CaAuSb(11-20) in P63mc, 7.0 Å thick / hybrid DFT (HSE06) / EA 3.66 eV
HfV8Mo2W in P3m1 / DFT-PBEsol / computed band gap 0.00 eV
Pd2Se3 in R-3c, neutral Se antisite on the Pd site, 30-atom cell, Se-rich growth conditions / DFT (LDA) (remark: doubtful: it includes the strain energy of another functional's geometry) / E_f 0.72 eV
Ni8In2Bi in P4/mmm, neutral Ni monovacancy (site 3 of 3), 44 atoms per supercell, pure elements as reference / DFT-PBEsol / E_f 0.50 eV
SbS2, Bi substitutional on S (next to 1 Sb) in a sheet, 1 of 20 replaced / HSE03 (remark: doubtful: the cells may differ in a second way, such as a distortion that only some of them made, so their differences needn't come from the stated change) / ionization energy 4.95 eV
Hf2TiSe6 in P-31m, 2D sheet, 1L / r2SCAN+D3(BJ) / formation enthalpy -1.37 eV atom⁻¹
kingstonite (Rh3S4) in C2/m, neutral S monovacancy (site 1 of 4), 42-atom cell, S-rich growth conditions / vdW-DF-C09 (remark: doubtful: it includes the strain energy of another functional's geometry) / E_f 3.32 eV
CuIn4AlSe8 in P-42m, Sb substituting for Se (next to 1 Cu and 2 In), 1 in 16 / hybrid DFT (HSE06) (remark: doubtful: it includes the strain energy of another functional's geometry) / substitution energy 1.73 eV
Cd3ZnS2Se2(010) in Amm2, 15.8 Å thick / DFT (LDA) / ionization energy 5.08 eV
Pd5Au(100) in Cmmm, 7.8 Å thick / DFT-PBEsol / workfunction 5.29 eV
Ca2TiIr3 in P63/mmc / hybrid DFT (HSE06) / density of states within about 0.4 eV of the Fermi energy 0.511 states/eV per atom
Sr3La4O9 in R3, neutral O monovacancy (site 3 of 3), 32 atoms per supercell, pure elements as reference / DFT-PBEsol / E_f 6.07 eV